DFT results

Crystal; Symmetry; System; Functional; Remark; Result
ScPrS₃; Pnma, orthorhombic; -; DFT-HSE06; 4f levels left out; theoretical smallest direct gap 2.87 eV
RbSb₂S₄; P1̄, triclinic; Sb-121 Mossbauer data; r2SCAN+rVV10; -; ⟨δ⟩ relative to InSb -4.79 mm/s
SrNiSn; P4/nmm; -; DFT-r2SCAN; -; "Fermi-level DOS projected onto Sr 4d orbitals (per eV per Sr atom) 0.69; Fermi-level DOS projected onto Ni 3d orbitals (per eV per Ni atom) 0.94; Fermi-level DOS projected onto Sn 5s orbitals (per eV per Sn atom) 0.028; Fermi-level DOS projected onto Sn 5p orbitals (per eV per Sn atom) 0.67"
Mo₂Ba₃O₉; R3̄c, rhombohedral; -; DFT-r2SCAN; -; K0 77 GPa
Pb₃Se₂O₆Cl₂; C2/c, monoclinic; -; r2SCAN shifted to the HSE06 gap + spin-orbit coupling; -; "n (λ = 589 nm, E at 32° to c) 2.10; b-axis refractive index at 589 nm 2.21; refractive index for 589 nm light polarised at an angle of 37° to the a-axis 2.27"
Bi₄Pt₂Pd; C2/m, monoclinic; -; r2SCAN+rVV10; -; "shear modulus 26.8 GPa; Young's modulus (Y) 72.4 GPa; Poisson coefficient 0.35; D_calc 12.9 g/cm^3; K 79.7 GPa; universal anisotropy index A^U 0.57"
GaRhSe3; Pnma; -; r2SCAN+rVV10 shifted to the HSE06 gap; -; "theoretical absorption onset energy minus bandgap 0.13 eV; E_onset (direct absorption, α = 10/μm) 2.34 eV; direct contribution to the absorption coefficient at 589 nm 0.59 per μm; photovoltaic efficiency limit of a 0.5 μm film from direct optical transitions 18.9 %"
V2MnGa; Immm; -; DFT-r2SCAN; -; "4p orbital population per Ga atom (occupied states) 2.7; centroid of the occupied Ga 4p PDOS (EF = 0) -2.95 eV"
RbCaN₃H₆; C2/c, monoclinic; -; DFT-r2SCAN; -; "average atomic basin volume of rubidium from Bader analysis 27.2 Å3; average atomic basin volume of calcium from Bader analysis 12.6 Å3; average atomic basin volume of nitrogen from Bader analysis 19.4 Å3; average atomic basin volume of hydrogen from Bader analysis 5.2 Å3"
C₁₁H₁₈EuI₂N₄O₃; P1̄, triclinic; -; r2SCAN+rVV10; -; "unsigned on-site spin magnetic moment (Eu, w/ SOC) 6.47 μ_B; total spin magnetization with SOC 6.98 μB per formula unit"
CsMgPdCl6; C2; -; DFT-HSE06; -; theoretical smallest direct gap 1.89 eV
Zr₃NiS₆; P3̄1c, trigonal; -; DFT-r2SCAN; -; magnetic moment 0.00 μB/atom